[PBEsol on rescaled r2SCAN geometries] Ti2N in No. 136, P_i, P_N plus the kicked-out N atom, p_P2 = 1 bar, competing compounds not considered (remark: not checked against measurements; the lowest interstitial has a host atom off its site, which may take a high barrier to reach; in the undisturbed crystal it would dissolve less, bind to vacancies more strongly and perhaps move faster): log10 of the phosphorus solubility (atoms per host atom) at 800 °C = -2.6